{"formula": "Sn2GeSeTe2", "sg": "P3m1", "xc": "PBEsol", "energy of formation [eV/atom]": -0.26}
{"formula": "TaMoTeSe3", "case": "sheet", "xc": "PBEsol", "energy of formation [eV/atom]": -0.63}
{"formula": "In3Al2N2As3", "sg": "Cm", "xc": "LDA", "energy of formation [eV/atom]": -0.36}
{"formula": "Li3NbTeS3", "sg": "R3m", "xc": "PBE", "energy of formation [eV/atom]": -1.07}
{"formula": "Ta3CN2", "sg": "Amm2", "xc": "PW91", "remark": "doubtful: it includes the strain energy of another functional's geometry", "energy of formation [eV/atom]": -0.95}
{"formula": "tantalum(IV) telluride", "sg": "P6_3/mmc", "case": "sheet, 1 monolayer", "xc": "PBE", "remark": "doubtful: it includes the strain energy of another functional's geometry", "energy of formation [eV/atom]": -0.30}
{"formula": "WNbGeSi3", "sg": "Pm", "xc": "optB88-vdW", "energy of formation [eV/atom]": -0.14}
{"formula": "InGa3As3Sb", "sg": "Cm", "xc": "PET-OMAD-S (machine-learned potential)", "energy of formation [eV/atom]": -0.21}